Calculated properties

1. hydroxylated (101) surface of α-cristobalite SiO$_{2}$, 4.9 OH nm⁻², all single silanols, reaction O-Zr(C5H5)(NMe2)2* + O3 → O-Zr(C5H5)(NMe2)(NMeCH2-OOOH)* (oxidant's insertion; following O-H* + ZrCp(NMe2)3 → O-Zr(C5H5)(NMe2)2* + HNMe2; the grafted Zr is bonded to one O of the surface), 1.63 nm² surface cell: r²SCAN+rVV10 (remark: not checked against measurements; a higher saddle may lie on the way; a lower path may exist; an electron probably moves on adsorption; one determinant describes ozone poorly; the surface has already gained unpaired spins) activation energy from the adsorbed state 0.47 eV, overall energy barrier (largest rise from any state to a later one) 0.47 eV